First-principles data

| compound | symmetry | system | method | remark | result |
|---|---|---|---|---|---|
| *MoCl2 → *MoCl + *Cl on Mo(110) predosed with carbon to 5.3 atoms nm⁻² | - | simulation cell of 1.12 nm² in the surface plane | RPBE//rev-vdW-DF2 | this method puts whole depositions too far uphill; the surface itself rearranges; the layer rearranges into a higher form than its reference, and a lower one may exist; the layer has a lower arrangement that the search missed | ΔE_rxn (species adsorbed separately) -1.05 eV |
| O-precovered Ru(0001) (0.25 ML, hcp sites, 2×2) | - | C atom (in CH3In; bonded to 3 H and In) of reacted InMe3 (split into CH3In (on Ru) and 2 × CH3 (on Ru)), surface coverage 0.99 nm⁻² | r2SCAN ΔSCF on r2SCAN+rVV10 geometries | not checked against measurements; other products may be lower | C 1s binding energy shift with respect to C bound to 3 H and one In in gaseous trimethylindium after addition of the adsorbate-free substrate's work function -0.37 eV; initial-state part of the C 1s shift (relative to C bonded to 3 H and In in gaseous InMe3, after adding the adsorbate-free surface's work function) 1.65 eV; final-state (screening) part of the C 1s shift (relative to C bonded to 3 H and In in gaseous InMe3, after adding the adsorbate-free surface's work function) -2.02 eV |
| clean W(110) | - | reaction AlMe3 → AlMe2* + Me* (AlMe3 = trimethylaluminium) at a full inhibitor layer of butanethiol (bound by BuSH → C4H9* + S* + ½ H2; 2.7 per nm²), less one molecule per cell,, 1.48 nm² supercell, gas pressure 10 Pa | transition-state theory on rev-vdW-DF2//r2SCAN+rVV10 | not checked against measurements; from a constrained structure, not a true saddle; with estimated vibrations | base-10 logarithm of the reverse rate coefficient in s⁻¹ at 250 °C 9.8; log10 of the one-way (forward) rate per site in s⁻¹ at 250 °C, with no reverse reaction 4.4 |
| amorphous TiO2 with 4.1 OH per 100 Å² of surface | - | reaction O-H* + Ru(EtCp)2 → O-Ru(EtCp)* + EtCpH (Ru(EtCp)2 = bis(ethylcyclopentadienyl)ruthenium) at a full inhibitor layer of ethanol (bound by EtOH + OH* → C2H5O* + H2O; 4.1 per nm²), less one molecule per cell,, lateral cell area: 1.46 nm² | r2SCAN+rVV10 | an unconfirmed saddle; one patch of a glass that a learned potential made | Bader net atomic charge of the reacting H at the saddle point 0.46 e; Bader net atomic charge of the reacting Ru at the saddle point 0.79 e; Bader net atomic charge of the reacting C at the saddle point -0.21 e |
| ruthenium aluminide | Pm-3m | free-standing 0.75 nm thick (100) film, conduction along [011] at 300 K, 5 layers of atoms, each face ending in aluminum | PBEsol + non-self-consistent spin-orbit coupling on rescaled r2SCAN geometries | not checked against measurements | G_ball/W 4.61 G₀/nm; ballistic conductance per unit cross-sectional area 0.480 ×10¹⁵ S/m²; ballistic conductance per unit area relative to bulk 0.359; electrical conductivity normalized to the bulk value for the same constant relaxation time 0.458 |
| Σ89 (850)[001] symmetric tilt grain boundary in fcc Al | - | - | PBEsol | not checked against measurements | work of separation (W_sep) 1.86 J/m^2 |
| gas-phase electron-impact dissociative ionization e + CFClI → CFI⁺ + Cl + 2e | - | - | CCSD(T)//ωB97X-D3(BJ) | not checked against measurements | thermodynamic threshold (T = 0 K) 11.93 eV |
| nonpolar orthorhombic Pbcn polymorph of HfO2 at cation fractions of 6.25% Al and 6.25% Nb | - | zero external stress, random alloy modelled by one Hf28Al2Nb2O64 SQS | r2SCAN+rVV10 | not checked against measurements | energy referenced to the polar Pca21 structure 27.3 meV per formula unit |
| beta-Ga2O3 | C2/m | F on O's site next to a vacancy of O, in its lowest form at each charge | DD-r2SCAN | not checked against measurements | Ω_rel for q = +1 with EF at the valence-band maximum -2.0 Å^3; relaxation volume (charge state +1, electron reservoir at the CBM) 5.2 Å^3; dE_f/dε_∥ ((001) biaxial strain, tension positive, charge state +1, EF = E_VBM) 105 meV/%; formation energy strain slope, uniaxial tension ∥ [100], q = +1, EF − E_VBM = 0 -32 meV/% |
| α-cristobalite SiO2(101) with 4.9 single silanols per nm² | - | Al atom (in C4H10AlO4; bonded to 2 O, and to 2 O of the surface) of the adsorbed product of the step O-AlMe(OiPr)* + O3 → O-Al(OiPr)(OOOMe)* (earlier: AlMe2(OiPr) monomer binds at O-H and loses Me as CH4), coverage 0.61 per nm² | r2SCAN ΔSCF on r2SCAN+rVV10 geometries | its lab check passed, but had no case like this; its calibration, in a metal, may not carry over; the product may have lower forms | binding energy Eb of the aluminum 2p3/2 level with respect to the vacuum level of the surface without adsorbates (calibrated to one measured line) 80.28 eV |
| monoclinic hafnium oxide | P21/c | oxygen monovacancy paired with fluorine at the oxygen position, on O bonded to 3 Hf at 2.08 Å on average and O bonded to 3 Hf at 2.08 Å on average, magnetization 0 μB per cell at charge +3 and 1 μB per cell at charge +2 | DD-r2SCAN | the pair isn't bound at some charges; the host also self-traps holes; such values missed their lab check | emission bandwidth at 0 K for hole capture by a center of charge +2 0.53 eV |
| wurtzite Ga0.75Sc0.25N alloyed with Gd at 8.33% of the cation sites | - | zero pressure, single Ga32Sc12Gd4N48 SQS realization, lowest switching path found with all atoms free to move independently, 48 f.u. | PBEsol | not checked against measurements | polarisation switching barrier 72.6 meV per formula unit |
| antipolar orthorhombic HfO2 (space group Pbca) with substitutional vanadium at 12.5% of cation sites and charge-compensating vacancies at 3.12% of cation sites | - | zero external stress, random alloy modelled by one Hf27V4O64 SQS | r2SCAN | not checked against measurements | energy referenced to the polar Pca21 structure 42.0 meV per formula unit |
| platinum | Fm-3m | free-standing 1.72 nm diameter [110] nanowire, 43 atoms per unit cell | r2SCAN on rescaled PBEsol geometries | not checked against measurements | formation energy per atom relative to the parent bulk crystal at 0 K 0.416 eV/atom; (E − E_bulk)/A at 0 K (A the nominal surface area) 1.89 J/m^2 |
| CdY2Ge2 | P4/mbm | r2SCAN lattice parameters and atomic positions | LAK | - | G/A (ballistic) across (001) 0.292 ×10¹⁵ S/m²; G/A (ballistic) across (100) 0.203 ×10¹⁵ S/m²; G/A (ballistic) across (110) 0.202 ×10¹⁵ S/m²; G/A (ballistic) across (101) 0.286 ×10¹⁵ S/m²; G/A (ballistic) across (111) 0.278 ×10¹⁵ S/m² |
| carbon | Fd-3m | lattice vacancy paired with a lattice vacancy, lowest-energy configuration for each charge state | HSE06 | the spin is unsure | Ω_rel for q = -1 with EF at the valence-band maximum -0.2 Å^3; relaxation volume (charge state -1, electron reservoir at the CBM) -1.1 Å^3; lower bound over defect orientations of the formation energy change per unit tensile biaxial strain in the (001) plane, charge -1, Fermi level at VBM -34 meV/%; upper bound over defect orientations of the formation energy change per unit tensile biaxial strain in the (001) plane, charge -1, Fermi level at VBM 35 meV/%; dE_f/dε for uniaxial stress ∥ [110] (ε > 0 in tension, q = -1, EF = E_VBM, min. over orientations) -55 meV/%; strain coefficient of the formation energy (tension positive) for uniaxial loading along [110] with free lateral relaxation, most positive over orientations, charge -1, Fermi level at EV 34 meV/% |
| 3C-silicon carbide | F-43m | gallium at the silicon position, BTE-RTA, T = 300 K, q = -1, n_def = 1e20 cm⁻³, carrier-phonon scattering not included | r2SCAN + T-matrix and Boltzmann transport | this method missed its lab check on dopants that give free carriers; the defect's scattering is probably a little low; may not be converged in the phonon mesh | phonon frequency at 50% cumulative lattice thermal conductivity 2.6 THz; phonon MFP Λ at κ_cum/κL = 50% 1900 nm |
| BN on Ni/Si-terminated NiSi(111) | - | - | rev-vdW-DF2 | - | net Bader charge of the adsorbate -1.82 e; change in work function due to adsorption of one adsorbate per 1.16 nm² 0.04 eV; highest adsorbate normal-mode frequency (harmonic approximation) 1192 cm-1 |
| reduced-density amorphous InGaZnO4 (ρ = 5.53 g cm⁻³) | - | In atom (bonded to 6 O; to 5 O without the defect; 2.70 Å from the defect) at interstitial H (charge -1; as a hydroxyl; nearest metals In at 2.5 Å, In at 2.7 Å, Zn at 2.7 Å, In at 2.7 Å and In at 2.9 Å) | r2SCAN | not checked against measurements; a learned potential made the glass; metals trap two of the electrons, and in HSE06 such forms are almost never as stable as charge +1; includes a lasting rearrangement of the glass; without the cell's charged background, about 0.2 eV higher per unit of positive charge; with the core hole its sign may differ | ΔEB(In 1s, initial state) with respect to the pristine-film In average -0.49 eV; initial-state contribution to the In 1s binding energy shift, referenced to the same atom with no defect present -0.15 eV |
| clean Ir(111) | - | reaction BuSH → SBu* + H* (by S-H scission; BuSH = butanethiol), lateral cell area: 1.02 nm² | r2SCAN+rVV10 | not checked against measurements | reaction energy before product desorption, relative to the separated reactants -2.78 eV |
| splitting of adsorbed Al(N(CH3)2)Cl2 into surface-bound Al(N(CH3)2)Cl and one chlorine adatom on the Al/Ir-terminated (110) face of IrAl | - | - | optB88-vdW//rev-vdW-DF2 | the same calculation in rev-vdW-DF2 missed its lab check | activation energy (Ea) relative to the adsorbed reactant state 0.31 eV; ETS − E(gas-phase reactant) -2.30 eV |
| anatase TiO2 with 1 Gd for Ti and 1 interstitial H in 8 formula units | - | lowest arrangement found, stress-free, space group P1, the ideal anatase cell's axes a ≤ b, single domain at 0 K and fixed strain | r2SCAN+rVV10 with PBEsol's Born charges and ε∞ | this method missed its lab check; the cell is polar, so this may be a frozen ferroelectric's response | Tr(ε_static)/3 40.9; static relative permittivity along the a axis 36.6; static κ along the b axis 61.5; zero-frequency relative permittivity for E ∥ c 24.4 |
| wurtzite AlN with an In cation site fraction of 8.33% and every dopant column along c fully occupied | - | Al44In4N48 supercell, zero stress, monodomain | LDA | not checked against measurements | piezoelectric stress constant e33 1.54 C/m²; piezoelectric stress constant e31 -0.65 C/m²; piezoelectric stress constant e15 -0.38 C/m²; effective piezoelectric stress coefficient e31,f of a clamped film -1.12 C/m² |
| tetragonal P42/nmc ZrO2 with Y and W substituting 12.5% and 6.25% of the cations, respectively | - | zero external stress, random alloy modelled by one Zr26Y4W2O64 SQS | PBEsol | the same calculation in r2SCAN+rVV10 missed its lab check; the tetragonal cell is distorted, and is tetragonal only on average | mean static dielectric constant at fixed strain 36.9; lowest eigenvalue of the clamped static dielectric tensor 25.5; intermediate principal clamped static permittivity ε^S 41.3; highest principal static relative permittivity at constant strain 44.1 |